Computed values

Within PBEsol on HSE06 geometries, the Ru_C defect in diamond (C) (charge -1, spin 1/2, about C3v symmetry, nucleus: C with 4 C at 1.49 to 1.55 Å, 2.7 Å from the atom with the most spin, mean of 3 alike) is found to have an isotropic ¹³C hyperfine coupling a of 10.8 MHz, an axial ¹³C hyperfine coupling b (A∥ = a + 2b) of 1.11 MHz and a net spin on the atom (in its Voronoi cell) of 0.017 electrons.

Within DD-PBE0 on HSE06 geometries, the complex formed by substitutional vanadium on the Si site and substitutional S on the C site in 4H-SiC (4H polytype, charge +2, spin 1/2, on the quasi-cubic site of C and the quasi-cubic site of Si, about Cs symmetry, nucleus: C with 3 Si at 1.86 to 1.87 Å and 1 V at 1.95 Å, 1.95 Å from the atom with the most spin, mean of 2 alike) is found to have an isotropic ¹³C hyperfine coupling a of -12.1 MHz, an axial ¹³C hyperfine coupling b (A∥ = a + 2b) of 3.21 MHz and a net spin on the atom (in its Voronoi cell) of 0.012 electrons.